DFT results

According to RPBE//rev-vdW-DF2, the reaction Ru(CH3)Cp(CO)* → Ru(CH3)(CO)* + (Cp)* on Ru(0001) (remark: this method puts whole depositions too far uphill) has a ΔE$_{rxn}$ (species adsorbed separately) of -0.58 eV.
At the r2SCAN+rVV10//rev-vdW-DF2 level, the surface reaction CHC* + O* ⟶ C2* + OH* on the Mo(321) slab (remark: not checked against measurements) shows a ΔE$_{rxn}$ (species adsorbed separately) of 0.55 eV.
At the rev-vdW-DF2//r2SCAN+rVV10 level, the reaction Cl* + H* → HCl(g) (recombinative desorption) at neighbouring atoms of two dimers in one row (Si-Cl and Si-H) on otherwise H-covered Si(001)-2×1, with one C atom just under the site (2.36 nm² cell) (remark: not checked against measurements) shows a ΔE$_{rxn}$ (separated products) of 3.18 eV, a ΔE$_{r}$ to the adsorbed product state, prior to desorption of 2.91 eV and a ΔE$_{des}$ of the gaseous product of 0.27 eV.
At the optB88-vdW//rev-vdW-DF2 level, the surface reaction HCN_ads → CN_ads + H_ads on C54-type TiSi$_{2}$(131) terminated by both Si and Ti atoms (axis convention a < b < c) (remark: not checked against measurements; the surface itself rearranges) shows a ΔE$_{rxn}$ (species adsorbed separately) of 0.24 eV.
According to optB88-vdW//rev-vdW-DF2, the splitting of an adsorbed C$_{2}$H$_{4}$ molecule into 2 CH$_{2}$ adspecies on W(110) (remark: not checked against measurements) has a ΔE$_{rxn}$ (species adsorbed separately) of -0.36 eV.
According to r2SCAN+rVV10//rev-vdW-DF2, the bond scission of adsorbed SiI$_{3}$OH that gives SiI$_{3}$* and OH* on Si-terminated WSi$_{2}$(112) with the tetragonal crystal structure (remark: not checked against measurements) has a ΔE$_{rxn}$ (species adsorbed separately) of -1.45 eV.
According to r2SCAN+rVV10, the reaction O-H* + WF6 → O-WF5* + HF at a full inhibitor layer of acetic acid (bound by AcOH + OH* → C2H3O2* + H2O; 5.4 per nm²) on a-Al$_{2}$O$_{3}$ (7.2 OH/nm²) (1.11 nm² supercell) (remark: not checked against measurements; one patch of a glass that a learned potential made; the reference layer relaxed to a lower form; the slab has a lower form) has a ΔE, separated reactants → separated products of 1.20 eV.
At the rev-vdW-DF2 level, the Al(CH3)2Cl + RhCl(PF3)2 → Al(CH3)2Cl2 + Rh(PF3)2 reaction with all species adsorbed on Al/Rh-terminated RhAl(110) (remark: this method puts whole depositions too far uphill) shows a ΔE$_{rxn}$ (species adsorbed separately) of -0.42 eV.
According to rev-vdW-DF2, the reaction MoCl2* + H* → MoCl* + HCl* on Mo/Si-terminated tetragonal MoSi2(110) (remark: this method puts whole depositions too far uphill) has a ΔE$_{rxn}$ (species adsorbed separately) of 1.75 eV.
According to optB88-vdW//rev-vdW-DF2, the reaction CH2NH2* → CH2NH* + H* on Si-terminated CoSi2(111) (remark: not checked against measurements) has a ΔE$_{rxn}$ (species adsorbed separately) of -0.36 eV.
At the rev-vdW-DF2 level, the dissociation of adsorbed MoOCl$_{4}$ into adsorbed MoOCl$_{3}$ and Cl on Mo/N-terminated β-Mo$_{2}$N(001) (remark: this method puts whole depositions too far uphill) shows a ΔE$_{rxn}$ (species adsorbed separately) of -0.97 eV.
According to RPBE//r2SCAN+rVV10, the etch step *NbCl3 + *Cl → NbCl4(g) (the Nb is an adatom, and takes Cl from the terrace) on Nb(110) whose terrace holds 0.8 Cl atoms per nm² (1.23 nm² surface cell) (remark: not checked against measurements) has a reaction energy with the products still adsorbed of 0.33 eV and an energy change to the adsorbed product in its lowest-energy binding mode found of 0.21 eV.
At the RPBE//r2SCAN+rVV10 level, the reaction GeH4(g) → GeH3* + H* (dissociative adsorption) at the two atoms of one dimer (bare Ge and bare Ge) on 2×1-reconstructed Ge(001), otherwise Cl-terminated (2.56 nm² surface cell) (remark: not checked against measurements; other bonds change too; the product isn't quite the equation's) shows an E(product) − E(separated reactants) of 0.59 eV.
At the optB88-vdW//rev-vdW-DF2 level, ring opening of adsorbed cyclo[C(CH$_{3}$)(O)CHCHCHCH] to CH$_{3}$C(O)CHCHCHCH* on Ir(211) (remark: not checked against measurements) shows a ΔE$_{rxn}$ (species adsorbed separately) of -0.08 eV.
According to rev-vdW-DF2, the elementary step NiCl$_{2}$* + * → NiCl* + Cl* on NiSi$_{2}$(111) with Si termination (remark: this method puts whole depositions too far uphill) has a ΔE$_{rxn}$ (species adsorbed separately) of -0.89 eV.
At the rev-vdW-DF2 level, the elementary step Ni(CH$_{2}$CHCH$_{2}$)$_{2}$* + H* → Ni(CH$_{2}$CHCH$_{2}$)* + CH$_{3}$CHCH$_{2}$* on Ni/Si-terminated NiSi(111) (remark: this method puts whole depositions too far uphill) shows a ΔE$_{rxn}$ (species adsorbed separately) of -1.08 eV.
According to r2SCAN+rVV10, the reaction Hf(OiPr)4 → Hf(OiPr)3* + OiPr* (Hf(OiPr)4 = tetraisopropoxohafnium) at a full inhibitor layer of acetylacetone (enol) (bound by Hacac → C5H7O2* + ½ H2; 2.7 per nm²) on bare Cu(111) slab (1.48 nm² supercell) (remark: not checked against measurements; a product has no bond to the surface, and might desorb; includes a rearrangement of the surface; the inhibitors move aside, over an unknown barrier) has a final-state energy with products adsorbed, relative to reactants at infinite separation of -1.63 eV.
According to r2SCAN+rVV10, the etch step *NiCl + *Cl → NiCl2(g) (the Ni is an adatom, and takes Cl from the terrace) on NiAl(110) bearing 4.3 Cl per nm² on the terrace (0.92 nm² surface cell) (remark: not checked against measurements) has an energy change to the adsorbed product in its lowest-energy binding mode found of -0.37 eV.
According to HSE06-D3(BJ)//r2SCAN+rVV10, the ligand transfer F* + Hacac → acac* + HF, which hands acac to a top Al atom (originally bonded to 4 F and 2 O) on amorphous AlOF (1.39 nm² surface cell) (remark: not checked against measurements; one site of one small amorphous model; other bonds change too; the product has a lower form; the starting site has a lower form) has an E$_{rxn}$, isolated reactants to isolated products of 0.14 eV.
At the r2SCAN+rVV10//rev-vdW-DF2 level, the splitting of SiBr$_{3}$CH$_{3}$* into SiBr$_{3}$* and CH$_{3}$* on the TaSi$_{2}$(10$\bar{1}$2) surface with silicon as the outermost layer (remark: not checked against measurements) shows a ΔE$_{rxn}$ (species adsorbed separately) of -0.65 eV.
At the r2SCAN+rVV10 level, the reaction Si-H + HF → Si-F + H2 of one molecule with one Si-H bond in Si-rich hydrogenated amorphous silicon nitride (a-SiN:H, 13 at.% H, Si$_{52}$N$_{56}$H$_{16}$ supercell) (at one 1.49 Å bond picked for a low transition state, with the attacked Si bonded to 1 H, 2 N and 1 Si, and the leaving H to 1 Si) (remark: this method missed its lab check on reaction energies; the glass is a bond-switching model) shows a reaction energy ΔE (from the isolated molecule and bare glass, byproduct released as gas, negative if favorable) of -1.52 eV.
According to PBE0-D3(BJ) on r2SCAN+rVV10 geometries, the reaction Al-O + HF → Al-F + H-O of one molecule with one Al-O bond in amorphous Al2SiO5 (at one 1.8 Å bond picked as typical, with the attacked Al bonded to 4 O, and the leaving O to 3 Al at angles of 123° and 127° to the bond) (remark: the same calculation in r2SCAN+rVV10 missed its lab check on reaction energies; a learned potential made the glass; other bonds change too; the search is unsure in glasses with a metal; the molecule falls apart with no barrier; the attacked bond doesn't fully break) has a product-state energy with the free molecule plus empty glass as the zero of energy (negative = more stable) of 0.21 eV.
At the ωB97M-V//r2SCAN+rVV10 level, the reaction O-H* + Ru(tmm)(CO)3 → O-Ru(CO)3(tmm·H)* (Ru(tmm)(CO)3 = tricarbonyl(trimethylenemethane)ruthenium) at a full inhibitor layer of CF3COOH (bound by CF3COOH + OH* → C2O2F3* + H2O; 3.4 per nm²), less one molecule per cell, on amorphous SiO2 with 4.1 OH per nm² (1.45 nm² cell) (remark: not checked against measurements; one patch of a glass that a learned potential made; the slab has a lower form) shows a final-state energy with products adsorbed, relative to reactants at infinite separation of -0.40 eV.
At the HSE06-D3(BJ)//r2SCAN+rVV10 level, the etch step (*Si)2SiF2 → the surface without it + SiF2(g) (SiF2 leaving; once the site has reacted with 1 HF) on Si(111), with one H on each top Si atom (1.15 nm² cell) (remark: r2SCAN+rVV10 missed its lab check on desorption) shows a reaction energy including product desorption of 3.26 eV.